r2SCAN+rVV10 gives KBrF4 (I4/mcm, #140) a theoretical least direct gap of 3.81 eV.
HSE06 gives Rb2La3AsS4 (R-3m, #166) a theoretical least direct gap of 2.06 eV.
HSE06 gives RbCdAs (P4/nmm, #129) a theoretical least direct gap of 0.81 eV.
HSE06 predicts that Lu3SbF12 (P3m1, #156) has a theoretical least direct gap of 6.04 eV.
HSE06 predicts that HgTe (P4/mcc, #124) has a theoretical least direct gap of 1.31 eV. In experiments on HgTe (zincblende, F-43m), the band gap is 0.0 eV (298 K, zero-gap, direct).
HSE06 gives AuBrF (Ibam) a theoretical least direct gap of 2.28 eV.
HSE06 gives FePdOCl3 (P21/m) a theoretical least direct gap of 2.22 eV and a density of 3.37 g/cm³.
HSE06 gives Cs2TlPI6 (Fm-3m, #225) a theoretical least direct gap of 0.97 eV.